GaB3P2Sb2 (Cmm2); DFT (r2SCAN) (remark: without LO-TO splitting); highest Γ-point phonon frequency: 648 cm⁻¹
AlCuTiZn (Pmmm); WC; density of states within about 0.2 eV of the Fermi energy: 0.700 states/eV per atom; mean Fermi speed: 3.585 10⁵ m/s
Mo3Pt2Ta3 (R32); DFT (r2SCAN); shear sound speed (polycrystalline): 2.653 km/s; θD from the mean sound velocity: 348.2 K
Pb3Si3Ge2 (Pmm2); DFT-PBEsol; density of states within about 0.4 eV of the Fermi energy: 0.235 states/eV per atom; max. Γ phonon freq. (computed cell): 350.2 cm⁻¹; enthalpy of mixing ΔH_mix from the Pmm2 end members Pb3Ge5 and Pb3Si5: 20.78 meV/atom
Br6MoNa2 (R-3); hybrid DFT (HSE06); largest atomic spin magnetic moment: 1.663 μ_B
ordered Hg0.4Zn0.6S0.6Te0.4 (R3m), constrained to the Cd2Zn3S3Te2 lattice; DFT (r2SCAN); lowest optical phonon frequency at Γ (imaginary shown as negative): 16.17 cm⁻¹
B2 CoAl (Pm-3m); hybrid DFT (HSE06); atomic volume: 11 Å³ per atom
Cu2IrNi (Pmm2); PBEsol+SOC; calculated electronic band gap: 0.0 eV
Pd5Pt3 (R-3m), constrained to the Pt3Ag5 lattice; DFT (LDA) (remark: doubtful); density of states within about 0.2 eV of the Fermi energy: 2.279 states/eV per atom
AlRbSe2 (I4/mcm); optB88-vdW; formation energy from the elements: -1.3 eV atom⁻¹
C5Si3TiW (P3m1); DFT (r2SCAN); atomic volume: 11 Å³ per atom
YCuP (P-6m2); DFT-PBEsol; electrical resistivity at 300 K: 28 μΩ·cm
ordered Mg0.5Zn0.5S (I-42d); LAK; calculated smallest valence-to-conduction band gap at the same k-point: 3.849 eV
NaAlAsH (P63mc), at 6 GPa; PBEsol+D3(BJ)-ATM; atomic volume: 16 Å³ per atom
BaGaInPd (R3m); DFT (r2SCAN); formation energy from the elements: -0.6 eV atom⁻¹
CuIrRuW (Pmmm); DFT-PBEsol; bulk modulus B0: 306 GPa